DFT (PBEsol) run on hexagonal Sn3Rh2RuMg3 (space group #189), neutral native Mg interstitial, 27-atom supercell, elemental reference states finished: E_form = 1.5 eV
MACE-MPA-0+D3(BJ) (machine-learned potential) run on In3GaTeS3 (space group Pm) (remark: doubtful: it relaxed to a cell whose proportions differ from the given one's by over 8%) finished: enthalpy of formation = -0.5 eV per atom
HSE06 hybrid DFT run on tetragonal AlIn5Sb6 (space group #115) finished: computed largest spacing between adjacent energy levels near the Fermi level = 0.552 eV, computed HOMO-LUMO energy gap ΔEHL = 0.552 eV
vdW-DF3-opt1 run on tetragonal Al2CuPt2MnTi2 (space group #115) finished: density of states within about 0.4 eV of the Fermi energy = 0.579 states/eV per atom
HISS run on tetragonal Ni2PtCo (space group #119) finished: magnetization M = 1.1 μB per atom
SOGGA11 run on trigonal Au2Ca2PSb (space group #156), Bi replacing Sb, on 1 of 9 sublattice sites (remark: doubtful) finished: density of states within about 0.4 eV of the Fermi energy = 0.254 states/eV per atom
HSE06 hybrid DFT run on tetragonal PtRh8 (space group #139) finished: computed bandgap = 0.0 eV
HSEsol run on MgRb2HF3, (100) surface slab, approximately 10 Å in thickness, {100}-oriented in the parent tetragonal frame, thallium in place of the outermost rubidium finished: computed bandgap = 3.3 eV